a-HfO2-coated a-InGaZn4O7, Ga atom (bonded to 3 O at 1.81 to 2.21 Å and 1 N at 1.83 Å; bonded to the added N; 0.2 Å into the amorphous InGaZn4O7 from the interface) at an O vacancy with 2 N in place of 2 O beside it (charge +6; 1.3 Å into the amorphous InGaZn4O7 from the interface) in a stack / HSE06 hybrid DFT (remark: one small model of the interface; includes a wider rearrangement of the stack; an unsure alignment; atoms move off their sites; the defect has rebonded away from its first site) / intrinsic-atomic-orbital (IAO) charge of Ga (ground state): 0.83 e
slab of GaN with Si3N4-covered polar faces, Ga atom (bonded to 3 N at 1.97 to 2.07 Å and 1 Ga at 2.76 Å; 1.8 Å from the defect's centre; 4.1 Å into the GaN from the interface at the N face (000-1) of GaN) at an N vacancy (charge -1; 3.3 Å into the GaN from the interface at the N face (000-1) of GaN) in a stack / HSE06 hybrid DFT (remark: one small model of the interface) / intrinsic-atomic-orbital (IAO) charge of Ga (ground state): 0.55 e
Al2O3/Al0.25Ga0.75N(0001) stack, Ga atom (bonded to 3 N at 1.87 to 1.89 Å and 1 H at 1.91 Å; bonded to the added H; 3.5 Å into the Al0.25Ga0.75N from the interface at the N face (000-1) of Al0.25Ga0.75N) at interstitial H (charge +1; 5.4 Å into the Al0.25Ga0.75N from the interface at the N face (000-1) of Al0.25Ga0.75N) in a stack / HSE06 hybrid DFT (remark: one small model of the interface; the glass has partly ordered) / intrinsic-atomic-orbital (IAO) charge of Ga (ground state): 0.88 e
Al0.25Ga0.75N coherently grown on (0001)-oriented GaN, Ga atom (bonded to 3 N at 1.93 to 1.94 Å; 2.0 Å from the defect's centre; 1.0 Å into the GaN from the interface at the Ga face (0001) of GaN) at an N vacancy (charge +1; 1.6 Å into the GaN from the interface at the Ga face (0001) of GaN) in a stack / HSE06 hybrid DFT (remark: one small model of the interface; the alloy is an ordered stand-in) / intrinsic-atomic-orbital (IAO) charge of Ga (ground state): 0.69 e
slab of Al0.25Ga0.75N with Si3N4-covered polar faces, Ga atom (bonded to 4 N at 1.84 to 1.97 Å; 1.8 Å from the defect's centre; 1.5 Å into the Al0.25Ga0.75N from the interface at the N face (000-1) of Al0.25Ga0.75N) at an N dangling bond (backed by three Ga) (charge -1; 1.0 Å into the Al0.25Ga0.75N from the interface at the N face (000-1) of Al0.25Ga0.75N) in a stack / HSE06 hybrid DFT (remark: one small model of the interface) / intrinsic-atomic-orbital (IAO) charge of Ga (ground state): 0.88 e